DFT results

DFT (PBEsol) gives SnGaFe6 [#187] a net magnetic moment of 1.60 μB/atom. DFT (LDA) predicts that Pt2AgNi [#123] has a net magnetic moment of 0.18 μB/atom. DFT (PBEsol) gives NiCuCo [#156] (keeping the CoPdNi lattice) a net magnetic moment of 0.76 μB/atom. PBE+U gives VMn2Rb3O8 [#164] a net magnetic moment of 0.43 μB/atom. HSEsol gives CrLiS2 [#164] (remark: not the ground state) a net magnetic moment of 0.75 μB/atom. DFT (PBEsol) predicts that FeCo [#11] has a net magnetic moment of 2.13 μB/atom. Experiment gives FeCo (CsCl type (B2), Pm-3m) a saturation moment per atom of 2.35 μB (atomically ordered). DFT (PBE) gives NiPt2Fe [#47] (+2.4% axial strain along [001] at fixed cross-section) a net magnetic moment of 1.08 μB/atom. DFT (PBEsol) predicts that an ultrathin sheet of VSSe has a net magnetic moment of 0.27 μB/atom.